{"formula": "CsGeN", "sg": "P4/nmm, tetragonal", "xc": "WC", "volume [Å³/atom]": 30.9}
{"formula": "PtRu5CoTa5", "sg": "Imm2, orthorhombic", "xc": "r²SCAN", "volume [Å³/atom]": 15.2}
{"formula": "GeH3Cl", "sg": "Cmc21", "case": "+1% biaxial strain in the (001) plane", "xc": "PET-OMat-S+D3(BJ) (machine-learned potential)", "volume [Å³/atom]": 16.1}
{"formula": "Bi4CaSrBa2Ag4", "sg": "C2/m, monoclinic", "xc": "HSE06", "volume [Å³/atom]": 31.0}